Calculated properties

At the DFT (PBE) level, Na4Cl3Br (I4/mmm) (+0.75% biaxial strain in the (100) plane) shows an εs of 7.3.

At the r2SCAN meta-GGA level, hexagonal Na6SbBi (P-6m2) (remark: doubtful) shows an εs of 13.7.